- AcAl2 (#191): r²SCAN mean interband ε″ (800–2500 nm) 16
- Ca2LaInN (#123): r2SCAN+rVV10 shear modulus G 38.8 GPa, modulus of elasticity 95.8 GPa, Poisson's ratio (μ) 0.23, mass density 4.67 g/cm3, hydrostatic bulk modulus 59.3 GPa, universal elastic anisotropy index 0.16
- Ba2BiGa11O20 (#8): r²SCAN minimum gallium–oxygen bond distance d_min 1.81 Å, minimum bismuth–oxygen bond distance d_min 2.12 Å, minimum barium–oxygen bond distance d_min 2.56 Å
- YNb2Pd9 (I4/mmm): r²SCAN volume-specific absorption cross-section σ_abs/V of a small sphere in H₂O (400–700 nm) 8.6 μm²/μm³, volume-specific absorption cross-section σ_abs/V of a small sphere in H₂O (700–1350 nm) 3.5 μm²/μm³
- Zr6PdAs2 (#189): r²SCAN E_form -0.83 eV per atom
- La4AgAl (P21/m): r²SCAN Ag-site Vzz 12.4 ×10²¹ V/m², (Vxx − Vyy)/Vzz at the Ag site 0.63, Al-site Vzz 0.54 ×10²¹ V/m², (Vxx − Vyy)/Vzz at the Al site 0.83, Al NQCC (absolute value) 1.92 MHz, highest nuclear quadrupole resonance frequency of aluminum 0.523 MHz
- ordered KBa0.5Ca0.5Cl3 (#14): r2SCAN+rVV10 cell volume per atom 31.0 Å^3/atom
- Pd2NiAl (Fm-3m): r²SCAN E_form -0.53 eV per atom
- Cu2SnSeS2 (Cmc21): GW (G₀W₀@HSE06) quasiparticle renormalization factor Z at the VBM 0.72, renormalisation factor Z at the conduction-band minimum 0.77
- LaAg2Al2 (#129): r²SCAN minimum silver–aluminum bond distance d_min 2.58 Å, minimum lanthanum–silver bond distance d_min 3.40 Å
- KCuAu2S2 (#12): r2SCAN+rVV10 minimum copper–sulfur bond distance d_min 2.17 Å, minimum gold–sulfur bond distance d_min 2.35 Å, minimum potassium–sulfur bond distance d_min 3.25 Å
- KNa2ZnF5 (#71): r²SCAN conduction-band effective mass along a 0.54 m_e, me* along c 0.54 m_e, b-axis electron effective mass 0.58 m_e